Calculated properties

Ge dangling bond (backed by three Si) with added F near the interface of SiO2 on relaxed Si0.75Ge0.25(001), located in Si0.75Ge0.25, interface 2 at a distance of 0.6 Å / DFT-r2SCAN (remark: one site in one model; the site was built around H, so may be tight; a lower structure may be missing; not checked against measurements) / ΔE(passivation) with F2 molecules as the source or sink of atoms, for ε_F at midgap in Si0.75Ge0.25 (negative values exothermic): -3.78 eV / passivation reaction energy (negative if exothermic) from HF, releasing 1/2 H2, Fermi level at mid-gap of Si0.75Ge0.25: -0.97 eV
near-interface O vacancy holding 2 F atoms at Al2O3 on (0001)-oriented 4H-SiC, 0.8 Å into a-Al2O3 from interface 1, Al2O3/4H-SiC(0001) (Si face) / DFT-r2SCAN (remark: one site in one model; includes a wider rearrangement of the stack; not checked against measurements) / passivation energy E_pass vs. F2 molecules at E_F = E_v + E_g/2 of 4H-SiC (exothermic if negative): -9.58 eV / passivation reaction energy (negative if exothermic) from 2 HF, releasing H2 (Fermi level at mid-gap of 4H-SiC): -3.94 eV
F-decorated O vacancy near the interface of amorphous HfO2 on amorphous SiO2, 2.7 Å into the a-HfO2 from interface 1 / DFT-r2SCAN (remark: one site in one model; includes a wider rearrangement of the stack; a lower structure may be missing; not checked against measurements) / energy of reaction for passivation, atoms referenced to F2 molecules, Fermi energy at midgap of a-HfO2 (negative = exothermic): -4.98 eV / E_reaction (passivation by HF, −1/2 H2) at E_F = E_midgap of a-HfO2, negative for exothermic: -2.17 eV
C_O with added F near the a-HfO2/a-In2O3 interface, 6.4 Å into the a-In2O3 from interface 1 / DFT-r2SCAN (remark: one site in one model; includes a wider rearrangement of the stack; a lower state of another sort isn't counted; an unsure charge correction; its depth differs with its charge; not checked against measurements) / energy of reaction for passivation, atoms referenced to F2 molecules, Fermi energy at midgap of a-In2O3 (negative = exothermic): -2.90 eV / E_reaction (passivation by HF, −1/2 H2) at E_F = E_midgap of a-In2O3, negative for exothermic: -0.09 eV